Compound	Symmetry	Case	Theory	Remark	Result	lab value
SrH2	Fm-3m	-	EV93	-	calculated band gap 1.90 eV	-
ordered AgZnInSe1.5S1.5	P1	-	r2SCAN meta-GGA	-	formation energy per atom -0.66 eV atom⁻¹	-
La3FeBi	R3m	under biaxial strain of +1% in the (0001) plane	r2SCAN meta-GGA	-	electronic density of states near the Fermi level (within about 0.2 eV) 0.807 states/eV per atom; total energy per atom referenced to zero strain 1.961 meV per atom; avg. in-plane stress (+ = tension) 1.074 GPa	-
In7Pb2	P-31m	-	r2SCAN+SOC	-	volume 27.5 A^3/atom	-
Mn3Pt	Pm-3m	+3% biaxial (110) strain at constant perpendicular cell length	AM05	-	magnetic moment 0.48 Bohr magnetons per atom	-
cubic TiS2	Fd-3m	-	DFT-LDA	-	modulus of rigidity (Hill average) 32.83 GPa; aggregate Young's modulus Y (VRH) 83.03 GPa; elastic constant C11 89.52 GPa; elastic constant C12 43.32 GPa; elastic constant C44 41.56 GPa; Hill-averaged Poisson ratio 0.264	-
CsKH2Cl4	I422	-	r2SCAN meta-GGA	-	volume 27.5 A^3/atom	-
RbPF6	C2/m	-	HSE06 hybrid DFT	-	calculated minimum direct band gap 9.748 eV	-
diamond (C)	-	[001], [110] shear strain component = +3.38%	HISS	-	calculated minimum direct band gap 7.265 eV; total energy per atom referenced to zero strain 12.63 meV per atom; shear stress τ 21.80 GPa	unstrained C (diamond, Fd-3m): smallest direct gap 7.3 eV
Pt5Au	P4/mmm	-	HSE06 hybrid DFT	without LO-TO splitting	highest optical phonon frequency at Γ 186 1/cm	-
Ba2TiNbO6	Fm-3m	external pressure of 2 GPa	DFT (PBEsol)	-	electron-phonon resistivity at 300 K 14.6 micro-ohm cm	-
wurtzite-stannite MgCu2SiSe4	-	-	HSE06 hybrid DFT	-	calculated minimum direct band gap 2.115 eV	-